{"compound": "amorphous InGaZnO4", "system": "Zn atom (neighbours O at 1.87, 1.90, 1.96 and 2.32 Å; nearest metal Ga at 3.08 Å; 3.24 Å from the defect) at an O vacancy holding one H (charge 0; as H on metal; the missing O was bonded to 1 In, 1 Ga and 1 Zn; nearest metals Ga at 1.8 Å, Zn at 2.1 Å, In at 2.5 Å, Zn at 2.7 Å and Zn at 3.2 Å)", "method": "DFT-r2SCAN", "remark": "a learned potential made the glass; it may ionize in a larger cell; this form is never the stable one in HSE06", "s-channel spin population in the atom's projector augmented-wave sphere [electrons]": 0.006, "p component of the local spin magnetization in the PAW sphere [electrons]": 0.005, "local d spin magnetization in the PAW sphere [electrons]": 0.002}